We ran DFT-LDA on NbTaLi₂O₆ (space group R3) (remark: doubtful: it includes the strain energy of another functional's geometry) and found that its mixing energy relative to LiTaO₃ and LiNbO₃ in the R3c structure is 2.045 meV atom⁻¹.